{"compound": "SrCaTi2O6", "space_group": "Imm2, No. 44", "method": "HSE06", "theoretical E_gap [eV]": 3.73}